| formula | space group | theory | formation enthalpy [eV/atom] |
|---|---|---|---|
| calcite-type indium(III) borate | - | r²SCAN+rVV10 | -2.34 |
| NbFe4Au | F-43m | DFT-r2SCAN | -0.03 |
| MnPt | P4/mmm | DFT-r2SCAN | -0.76 |
| CaMgFe4 | F-43m | DFT-r2SCAN | 0.25 |